{"compound": "Al5CuHf", "space_group": "No. 123", "system": "manganese substitutional on copper, site fraction 1/4", "method": "SevenNet-0 (machine-learned potential)", "ΔE_sub [eV]": -0.68}
{"compound": "Ga2Ni3La2", "space_group": "No. 11", "system": "indium substitutional on gallium, site fraction 1/8", "method": "r²SCAN+SOC", "remark": "doubtful: it includes the strain energy of another functional's geometry", "ΔE_sub [eV]": 0.43}
{"compound": "ZrY3As4", "space_group": "No. 65", "system": "germanium substitutional on arsenic (next to 4 Y and 2 Zr), site fraction 1/16", "method": "PET-MAD-S 1.6 (machine-learned potential)", "ΔE_sub [eV]": 1.35}
{"compound": "Ni4IrCa2Sb3", "space_group": "No. 21", "system": "germanium substitutional on antimony (4-fold site), site fraction 1/9", "method": "HSE", "remark": "doubtful: it includes the strain energy of another functional's geometry", "ΔE_sub [eV]": 0.30}